Calculated properties

a shorted capacitor of polar (Pca21) Hf0.5Zr0.5O2 (001) between Pt(111) electrodes, 8 cation planes thick, ordered alloy, fcc Pt strained to fit the film, abrupt single-domain model, polarization counted from cubic fluorite, polarized from bottom to top, with one O moved from the film's outermost layer into the electrode at the top interface, one per 53 Å², neutral cell by LDA on r2SCAN+rVV10 geometries (remark: not checked against measurements; the electrode is strained by up to 5.7%; an unfinished lab check has two electrodes in the wrong order) -> O transfer energy from the film into the electrode 3.69 eV
TiN(111), with a full layer of O in the places of the next N, and H on one O in three, carrying the product of O-H* + RuO4 → O* and (RuO4·H)*, reaction RuO3(OH)* + H2 → RuHO2(OH)2*, 0.93 nm² cell, gas at 10 Pa by transition-state theory on optB88-vdW//r2SCAN+rVV10 (remark: not checked against measurements; a structure isn't fully relaxed; includes a rearrangement of the surface; the adsorbed molecule has a nearly broken bond; the reference surface relaxed to a lower form) -> Arrhenius activation energy of the surface reaction starting from the adsorbed state at 250 °C 1.14 eV, lg(k/s⁻¹) for the reaction starting from the adsorbed state, 250 °C 2.4, log10 of the forward turnover frequency in s⁻¹ at 250 °C, neglecting the reverse reaction 0.1